| Formula | System | Functional | Remark | Result |
|---|---|---|---|---|
| gallium arsenide | nearest-neighbor V_As–Cu_Ga pair, charge -1, atom: Ga with 3 As at 2.51 to 2.62 Å and 1 Ga at 2.95 Å, 2.0 Å from the defect | r2SCAN | the vacancy's electrons may be shared out unevenly | ground-state q_Bader(Ga) 0.45 e; Bader charge difference Δq of Ga (defective minus pristine crystal) -0.22 e |
| gallium nitride | nearest-neighbor Zn_Ga–Sc_Ga pair, defect charge of -1 | r2SCAN | - | Ga Bader charge (mean of 2 atoms, 3.5 Å from defect centre) 1.61 e; Bader atomic charge at a single Ga site (distance to defect centre: 4.0 Å) 1.62 e; Ga Bader charge (mean of 2 atoms, 4.2 Å from defect centre) 1.61 e; Ga Bader charge (mean of 2 atoms, 4.6 Å from defect centre) 1.61 e |
| β-gallium oxide | nearest-neighbor Zr_Ga–Be_Ga pair, defect charge 0, Ga sites with CN = 4 (host Ga–O 1.84–1.87 Å) and CN = 6 (host Ga–O 1.94–2.08 Å) | r2SCAN | - | Bader atomic charge at a single Ga site (distance to defect centre: 4.3 Å) 2.00 e; Bader atomic charge at a single Ga site (distance to defect centre: 4.7 Å) 1.99 e |